formula; space group; case; theory; remark; result
Fr2PdH6; Fm-3m; neutral H vacancy, 36-atom cell, from the pure elements; HSE06; -; defect formation enthalpy ΔHf 0.8 eV
magnesium chromium oxide MgCrO4; C2/m; neutral O vacancy defect (site 2 of 5), 24-atom cell, μi = μi(pure element); HSE06; -; defect formation enthalpy ΔHf 2.3 eV
NbWSi3C5; P3m1; neutral Nb vacancy defect, supercell of 40 atoms; N12; -; mean density of states in a window of roughly ±0.4 eV centred on EF 0.262 states/eV per atom
intermetallic V3Pt4Ni; Pmmm; -; OFR2; -; mean density of states in a window of roughly ±0.4 eV centred on EF 1.007 states/eV per atom
intermetallic RuPtNi2(100) surface; I-4m2; film thickness 5.4 Å; r2SCAN; -; "mean nearest-neighbor separation 2.519 Å; film thickness t from the outermost nuclear positions 3.555 Å; smallest interatomic separation 2.501 Å"
strontium platinum palladium phosphide Sr4PtPd5P6; Immm; neutral Pd vacancy defect (site 3 of 3), 32-atom cell, μi = μi(pure element); PBEsol; -; defect formation enthalpy ΔHf 1.2 eV
lithium gold sulfide LiAuS2; C2/m; (110) slab, film thickness 12.6 Å; HSE06; -; calculated E_gap 1.6 eV
intermetallic Pd6Ga6AlCd2; R-3; -; PBEsol; -; calculated E_gap 0.0 eV
TiSiSb(100) surface; P4/nmm; film thickness 9.0 Å; vdW-DF-cx; doubtful: it includes the strain energy of another functional's geometry; specific surface energy 1.8 J m⁻²
scandium silicide Sc3Si5; P31m; Al-on-Si substitution (6-fold site), 1 out of 15; r2SCAN+SOC; -; mean density of states in a window of roughly ±0.4 eV centred on EF 0.328 states/eV per atom
Zn8Se4TeS3; R3m; -; Stillinger-Weber (force field); -; ΘD (elastic) 306.3 K
Y4ScSe4; I4/m; Lu substituting for Y, 1 in 16; PBEsol; -; mean density of states in a window of roughly ±0.4 eV centred on EF 0.615 states/eV per atom
zirconium gallium selenide ZrGaSe; P4/nmm; P-on-Se substitution, 1 out of 8; r2SCAN; doubtful: the result may have an error that comes from the set-up or the analysis; ⟨dNN⟩ (dopant site, 5-fold coordination) 2.697 Å
Cs4Rb2SbBi; P-6m2; -; r2SCAN; -; "cell parameter a 6.491 Å; cell parameter along the c axis 12.00 Å"
Ta3NbAs4Se4; C2; -; r2SCAN; -; cell volume per atom 19 A^3/atom
α-OsP4(010) surface; P21/c; film thickness 14.0 Å; r2SCAN+SOC; doubtful: it includes the strain energy of another functional's geometry; specific surface energy 1.6 J m⁻²
intermetallic Ta4Mo3(100) surface; C2/m; film thickness 15.2 Å; PBEsol; -; calculated E_gap 0.0 eV
BaSe3; Pc; neutral Ba vacancy, 32-atom cell, Se-rich; PET-OMat-S (machine-learned potential); -; defect formation enthalpy ΔHf 1.3 eV
intermetallic Ti2Ta5; I4/mmm; -; HSE06; -; mean density of states in a window of roughly ±0.2 eV centred on EF 1.238 states/eV per atom
TaMoCN; P-3m1; -; r2SCAN; -; mean density of states in a window of roughly ±0.4 eV centred on EF 0.282 states/eV per atom
La6RuSn2; P-62m; (10-10) surface, 21.8 Å film; PBEsol; -; E_vac − EF 2.6 eV
Y3AuZn2; P-3m1; (11-20) surface, 7.5 Å film; PBEsol; -; specific surface energy 1.2 J m⁻²
Hf4C2AsTe; P-6m2; N-on-C substitution, 1 out of 8; PBEsol; -; mean density of states in a window of roughly ±0.4 eV centred on EF 0.286 states/eV per atom
calcium lutetium oxide Ca3Lu4O9; R3; S-on-O substitution (site 3 of 3), dopant: S, 3.7%; r2SCAN+D3(BJ); -; "calculated largest eigenvalue gap in the neighborhood of the Fermi level 3.914 eV; calculated electronic gap between occupied and empty levels 3.914 eV"